DFT results

## Si-I, interstitial cobalt, lowest-energy state along the hop path
r2SCAN meta-GGA results
remark: this method missed its lab check
isotropic principal value of the elastic dipole (positive if it expands the crystal) (charge +1, Fermi level at the valence band top): 1.7 eV

## body-centered cubic Ta, substitutional manganese dopant
DFT (PBEsol) results
remark: this method missed its lab check
isotropic principal value of the elastic dipole (positive if it expands the crystal): -9.3 eV

## β-NiAl, indium-for-aluminum substitution
r2SCAN meta-GGA results
remark: not checked against measurements
isotropic principal value of the elastic dipole (positive if it expands the crystal): 7.9 eV

## diamond-cubic Ge in Fd-3m, interstitial zinc, charge-state-specific ground-state geometry
r2SCAN meta-GGA results
isotropic principal value of the elastic dipole (positive if it expands the crystal) (charge +1, Fermi level at the valence band top): 8.0 eV

## fcc Pt, substitutional germanium dopant
RPBE results
remark: the same calculation in PBEsol missed its lab check
isotropic principal value of the elastic dipole (positive if it expands the crystal): -0.4 eV

## zincblende SiC, manganese-for-silicon substitution, charge-state-specific ground-state geometry
HSE06 hybrid DFT results
remark: not checked against measurements
isotropic principal value of the elastic dipole (positive if it expands the crystal) (charge +1, Fermi level at the valence band top): 1.7 eV

## CsCl-type RuAl, antimony-for-ruthenium substitution
r2SCAN meta-GGA results
remark: not checked against measurements
isotropic principal value of the elastic dipole (positive if it expands the crystal): 12.6 eV

## fcc Ni, interstitial boron, lowest-energy state along the hop path
RPBE results
remark: this method missed its lab check
isotropic principal value of the elastic dipole (positive if it expands the crystal): 9.5 eV

## zinc-blende SiGe in F-43m, Cr on Si's site, an ordered alloy, in its lowest form at each charge
r2SCAN meta-GGA results
remark: not checked against measurements
isotropic principal value of the elastic dipole (positive if it expands the crystal) (charge 0): 2.1 eV

## cubic GaAs, germanium-for-arsenic substitution, charge-state-specific ground-state geometry
DD-r²SCAN results
isotropic principal value of the elastic dipole (positive if it expands the crystal) (charge -1, Fermi level at the valence band top): 0.7 eV

## cubic TiC, interstitial boron, lowest-energy state along the hop path
RPBE results
remark: not checked against measurements
isotropic principal value of the elastic dipole (positive if it expands the crystal): 10.6 eV

## cubic Mo in Im-3m, substitutional antimony dopant
r2SCAN meta-GGA results
remark: the same calculation in PBEsol missed its lab check
isotropic principal value of the elastic dipole (positive if it expands the crystal): 6.2 eV

## face-centered cubic Au, substitutional niobium dopant
DFT (PBEsol) results
remark: this method missed its lab check
isotropic principal value of the elastic dipole (positive if it expands the crystal): 0.7 eV

## zincblende GaP, interstitial aluminum, lowest-energy state along the hop path
HSE06 hybrid DFT results
remark: not checked against measurements
isotropic principal value of the elastic dipole (positive if it expands the crystal) (charge +3, Fermi level at the valence band top): 12.4 eV

## W in Im-3m, Cd on W's site
RPBE results
remark: the same calculation in PBEsol missed its lab check
isotropic principal value of the elastic dipole (positive if it expands the crystal): 5.6 eV

## bcc Fe, substitutional ruthenium dopant
RPBE results
remark: this method missed its lab check
isotropic principal value of the elastic dipole (positive if it expands the crystal): 5.5 eV

## rocksalt TiN in Fm-3m, phosphorus-for-titanium substitution
r2SCAN meta-GGA results
remark: not checked against measurements
isotropic principal value of the elastic dipole (positive if it expands the crystal): -3.6 eV

## cubic CaF$_2$ in Fm-3m, interstitial sodium, lowest-energy state along the hop path
HSE06 hybrid DFT results
remark: not checked against measurements
isotropic principal value of the elastic dipole (positive if it expands the crystal) (charge +1, Fermi level at the valence band top): 4.7 eV

## cubic diamond (C), substitutional manganese dopant, charge-state-specific ground-state geometry
HSE06 hybrid DFT results
isotropic principal value of the elastic dipole (positive if it expands the crystal) (charge +1, Fermi level at the valence band top): 26.1 eV

## cubic NiSi$_2$ in Fm-3m, carbon-for-silicon substitution
RPBE results
remark: not checked against measurements
isotropic principal value of the elastic dipole (positive if it expands the crystal): -7.0 eV

## Al in Fm-3m, Sb on Al's site
DFT (PBEsol) results
remark: this method missed its lab check
isotropic principal value of the elastic dipole (positive if it expands the crystal): 6.3 eV

## L12 Al$_3$Sc in Pm-3m, gallium-for-scandium substitution
RPBE results
remark: not checked against measurements
isotropic principal value of the elastic dipole (positive if it expands the crystal): 1.3 eV

## zincblende BAs, interstitial sodium, lowest-energy state along the hop path
r2SCAN meta-GGA results
remark: not checked against measurements
isotropic principal value of the elastic dipole (positive if it expands the crystal) (charge +1, Fermi level at the valence band top): 15.2 eV

## rocksalt ZrN, aluminum-for-zirconium substitution
DFT (PBEsol) results
remark: not checked against measurements
isotropic principal value of the elastic dipole (positive if it expands the crystal): -8.9 eV

## fluorite-type CoSi$_2$ in Fm-3m, phosphorus-for-cobalt substitution
RPBE results
remark: not checked against measurements
isotropic principal value of the elastic dipole (positive if it expands the crystal): 7.3 eV

## fcc Ir in Fm-3m, Rh on Ir's site
r2SCAN meta-GGA results
remark: the same calculation in PBEsol missed its lab check
isotropic principal value of the elastic dipole (positive if it expands the crystal): -1.2 eV

## cubic Rh in Fm-3m, substitutional tantalum dopant
DFT (PBEsol) results
remark: this method missed its lab check
isotropic principal value of the elastic dipole (positive if it expands the crystal): 6.5 eV

## B1 MgO, interstitial carbon, lowest-energy state along the hop path
HSE06 hybrid DFT results
remark: not checked against measurements
isotropic principal value of the elastic dipole (positive if it expands the crystal) (charge +4, Fermi level at the valence band top): 27.2 eV

## cubic Cu in Fm-3m, interstitial oxygen, lowest-energy state along the hop path
r2SCAN meta-GGA results
remark: the same calculation in PBEsol missed its lab check
isotropic principal value of the elastic dipole (positive if it expands the crystal): 11.5 eV